First-principles data

Compound & System & Theory & Si-H distance (bond to the leaving group) [Å] & Magnitude of the imaginary frequency [cm-1] \\
\hline
second transition state in the aqueous cleavage of the Si-H bond of Si(SiH3)2(OH)-H (a cluster model of silicon) by OH⁻ & 3 further explicit waters, etchant at 1 mol/L, associative path; at this point: Si-H breaks and 2 H transfers & B3LYP-D4/C-PCM & 2.528 & 1152 \\